Computed values

1. wurtzite AlN(0001) film sandwiched between two Pt(111) electrodes under short-circuit boundary conditions, 8 cation planes thick, fcc Pt strained to fit the film, single domain, with 1/3 O added for each outermost cation at its top interface, polarized away from the top interface, planes counted from the interface that the polarization points away from: r2SCAN+rVV10 (remark: not checked against measurements; an electrode reconstructed; an interface reacted) mean cation Bader charge q_Bader in cation plane 7 2.40 e, mean cation Bader charge q_Bader in cation plane 8 2.35 e
2. ferroelectric orthorhombic (Pca2_1) Hf0.5Zr0.5O2(001) sandwiched between short-circuited Si-terminated CoSi2(001) electrodes, 8 cation planes thick, ordered alloy, fluorite-type CoSi2 strained to fit the film, abrupt single-domain model, polarization counted from cubic fluorite, with 1/2 N added for each outermost cation at its top interface, polarized away from the top interface, planes counted from the interface that the polarization points away from: r2SCAN+rVV10 (remark: not checked against measurements; the electrode is strained by up to 5.1%) mean cation Bader charge q_Bader in cation plane 7 2.66 e, mean cation Bader charge q_Bader in cation plane 8 2.29 e